First-principles data

1. AsLiMn (P4/nmm): DFT (r2SCAN) magnetic moment 0.75 μB/atom